Computed values

According to r2SCAN meta-GGA, GaPt2CaSi in I4mm has a ρλ product along [001] of 17.39 10⁻¹⁶ Ω m².

At the SG4 level, V3WRu2 in P4/mmm shows an electronic density of states near the Fermi level (within about 0.2 eV) of 0.964 states/eV per atom.

At the SCAN level, Al2ZnZr in P4/mmm (remark: doubtful: it includes the strain energy of another functional's geometry) shows a formation energy from the elements of -0.5 eV per atom.

At the HSE06 hybrid DFT level, MgHgTe2 in I-42d (at 3 GPa) shows a volume per atom of 32 Å^3/atom.

At the RPA@r2SCAN level, PtTiCaSrO6 in I-4 shows a formation energy from the elements of -2.5 eV per atom.

At the HSE06 hybrid DFT level, AlHf4 in I4/m shows a volume per atom of 21 Å^3/atom.

According to HISS, MoSTe in P-6m2 has a calculated bandgap energy of 0.0 eV.

According to r2SCAN50+SOC, Ba4SSe3 in R-3m (with the lattice vectors of Pb4SSe3) has a calculated direct band gap of 4.463 eV.